DFT results

Crystal; Symmetry; Case; Theory; Result
MgSc6C2O6; Fm-3m; -; r²SCAN; V/N 12 Å³ per atom
Fr1 P2 Ru2; I4/mmm; face: (0 0 1); r²SCAN; contribution of {001} to the surface area of the equilibrium crystal shape (ECS) 59 %
Cd20 Li3 Se24 V1; R3; -; r2SCAN+rVV10; "crystal density 5.30 g cm⁻³; energy above the convex hull of competing phases 47 meV/atom; cohesion energy 2.85 eV atom⁻¹"
Al1 B2 O6 Sc1; C2/c; -; r²SCAN; magnetic moment 0.0 μB per atom